Simulation summary

LaYAl2O6 in R32 by DFT-PBE (remark: doubtful: it includes the strain energy of another functional's geometry) => YAlO$_3$–LaAlO$_3$ mixing energy (R-3c endmembers as reference) 15.21 meV per atom